compound, symmetry, theory, colour CIELAB (L*), colour CIELAB (a*), colour CIELAB (b*), colour CIELAB (C*)
orthorhombic HfZr₂C₂, "Immm, #71", r2SCAN, 71, 5, 7, 9
tetragonal Zr₄RhCd, "P4/mmm, #123", r2SCAN, 81, -1, 2, 2
orthorhombic YNiAl₄, "Pmma, #51", r2SCAN, 82, -1, 3, 3
hexagonal DyPt₂In, "P6₃/mmc, #194", r2SCAN, 76, 2, 5, 5
hexagonal CaMg₃Cu₂, "P6/mmm, #191", r2SCAN, 91, -3, 5, 6
tetragonal Nb₅Ga₂Ge, "I4/mcm, #140", r2SCAN, 78, 0.00, 1, 1
ZrTaRu, Cmcm, r2SCAN, 82, 0.00, 4, 4
hexagonal BaCo₂Al₉, "P6/mmm, #191", r2SCAN, 81, -1, 4, 4
orthorhombic Mo₂OsB₂, "Pnnm, #58", r2SCAN, 82, 0.00, 4, 4
hexagonal ScMoB₄, "P6/mmm, #191", r2SCAN, 79, 0.00, 0.00, 0.00
Ba2PtAu3Ga4, P-4m2, r2SCAN, 86, -2, 9, 10
hexagonal YThAl₆, "P6̄m2, #187", r2SCAN, 86, -4, 5, 6
orthorhombic BaSi (barium monosilicide), "Cmcm, #63", r2SCAN, 70, -4, -2, 5
orthorhombic Sc₄SbSe₂, "Cmcm, #63", r2SCAN, 70, -2, 14, 14
orthorhombic NbNiRh, "Amm2, #38", r2SCAN, 80, 0.00, 0.00, 1
NbPt8Al2, C2/m, r2SCAN, 82, -1, 0.00, 1